Simulation summary

1. CaLaFeSnO₆ (Pc), N incorporated on the O sublattice (site 6 of 6), 1/24 substitution: DFT-r2SCAN (remark: not the ground state) total spin moment ms of the cell 19 μB, largest single-site spin moment (m_max) 4.052 μB
2. akimotoite (MgSiO3) (R-3), Ru substituting for Si, 1 in 14: r²SCAN-L total spin moment ms of the cell 2 μB, largest single-site spin moment (m_max) 1.488 μB
3. ScBiSb₂Te₆ (R3m), Hf incorporated on the Bi sublattice, 1/4 substitution: EV93 total spin moment ms of the cell 0.988 μB, largest single-site spin moment (m_max) 0.322 μB
4. In₂GeSiO₇ (Cm), Cd incorporated on the In sublattice, 1/6 substitution: r²SCAN+rVV10 total spin moment ms of the cell 1 μB, largest single-site spin moment (m_max) 0.167 μB
5. KGeO₆I (P312), neutral I self-interstitial, supercell of 54 atoms: r²SCAN+rVV10 (remark: doubtful: the moment doesn't fit the electron count, so bands are partly filled on this k-mesh) total spin moment ms of the cell 0.849 μB, largest single-site spin moment (m_max) 0.058 μB
6. lithium niobite (LiNbO₂), Ru incorporated on the Li sublattice, 1/8 substitution: r²SCAN-L total spin moment ms of the cell 1 μB, largest single-site spin moment (m_max) 0.732 μB
7. PoI₄ (P1̄), S incorporated on the I sublattice (2-fold site), 1/24 substitution: r²SCAN+D4 total spin moment ms of the cell 1 μB, largest single-site spin moment (m_max) 0.484 μB
8. double perovskite MgLa₂GeO₆, Sb incorporated on the Mg sublattice, 1/7 substitution: DFT-PBEsol total spin moment ms of the cell 1 μB, largest single-site spin moment (m_max) 0.138 μB
9. W₃Se₂Te₄ (P6̄m2), I incorporated on the Se sublattice, 1/8 substitution: r²SCAN+rVV10 (remark: doubtful) total spin moment ms of the cell 0.125 μB, largest single-site spin moment (m_max) 0.039 μB
10. Al₃AsSb₂ (I4̄m2), neutral As vacancy, supercell of 54 atoms: DFT-r2SCAN (remark: doubtful) total spin moment ms of the cell 0.500 μB, largest single-site spin moment (m_max) 0.039 μB
11. 2H-MoSe₂, Na incorporated on the Mo sublattice, 1/8 substitution: r²SCAN+D3(BJ) (remark: doubtful: the moment doesn't fit the electron count, so bands are partly filled on this k-mesh) total spin moment ms of the cell 2.14 μB, largest single-site spin moment (m_max) 0.533 μB
12. Na₂Ba₂UO₂S₄ (P1̄), P incorporated on the O sublattice, 1/6 substitution: DFT-r2SCAN total spin moment ms of the cell 1 μB, largest single-site spin moment (m_max) 1.212 μB